Computed values

B3LYP gives germanium disulfide in Fdd2 a theoretical band gap of 3.9 eV. Experimentally, GeS2 (amorphous) has an optical gap of 3.07 eV.

r²SCAN predicts that MgPd$_3$Ag$_2$ in P$\bar{3}$m1 has a lowest optical phonon at the zone centre (negative if imaginary) of 85.64 cm⁻¹.

GGA-PBEsol predicts that ScInN2 in R-3m has an electron effective mass of 0.69 electron masses.

HSE predicts that MgCdSnS$_3$ in P3m1 (biaxially strained by +0.5% in the (11$\bar{2}$0) plane) has a volume of 21 Å³ per atom.